Computed values

crystal  symmetry  method  result
Na2MnTe3  C2/m, no. 12  r2SCAN+rVV10  manganese electric field gradient (V_zz) -0.40 ×10²¹ V/m²; EFG asymmetry parameter η at the Mn site 0.79; Mn quadrupolar coupling constant C_Q (absolute value) 3.18 MHz; highest nuclear quadrupole resonance frequency of manganese 0.872 MHz
Sc2Mn4Fe3C3  C2/c  r2SCAN meta-GGA  scandium electric field gradient (V_zz) -1.37 ×10²¹ V/m²; EFG asymmetry parameter η at the Sc site 0.85; Sc quadrupolar coupling constant C_Q (absolute value) 7.30 MHz; highest nuclear quadrupole resonance frequency of scandium 1.44 MHz
C30H22Br8Cd2N4O12  P-1, no. 2  r2SCAN+rVV10  cadmium electric field gradient (V_zz) -8.87 ×10²¹ V/m²; EFG asymmetry parameter η at the Cd site 0.87
La4RhPt2  C2/m  r2SCAN meta-GGA  rhodium electric field gradient (V_zz) -11.1 ×10²¹ V/m²; EFG asymmetry parameter η at the Rh site 0.65
CsBiCr2O8  P-3, no. 147  r2SCAN meta-GGA  cesium electric field gradient (V_zz) 1.86 ×10²¹ V/m²; EFG asymmetry parameter η at the Cs site 0.00; Cs quadrupolar coupling constant C_Q (absolute value) 0.155 MHz; highest nuclear quadrupole resonance frequency of cesium 0.033 MHz; bismuth electric field gradient (V_zz) -4.32 ×10²¹ V/m²; EFG asymmetry parameter η at the Bi site 0.00
PtSe  R-3m, no. 166  r2SCAN+rVV10  selenium electric field gradient (V_zz) -8.09 ×10²¹ V/m²; EFG asymmetry parameter η at the Se site 0.00
RbKPtP2  Cmcm, no. 63  r2SCAN+rVV10  rubidium electric field gradient (V_zz) -6.51 ×10²¹ V/m²; EFG asymmetry parameter η at the Rb site 0.73; Rb quadrupolar coupling constant C_Q (absolute value) 21.0 MHz; highest nuclear quadrupole resonance frequency of rubidium 11.4 MHz; potassium electric field gradient (V_zz) 2.52 ×10²¹ V/m²; EFG asymmetry parameter η at the K site 0.85
Cs2NpNb3O12  R-3m, no. 166  r2SCAN meta-GGA  cesium electric field gradient (V_zz) 0.21 ×10²¹ V/m²; EFG asymmetry parameter η at the Cs site 0.00; Cs quadrupolar coupling constant C_Q (absolute value) 0.017 MHz; highest nuclear quadrupole resonance frequency of cesium 0.004 MHz; neptunium electric field gradient (V_zz) 2.85 ×10²¹ V/m²; EFG asymmetry parameter η at the Np site 0.00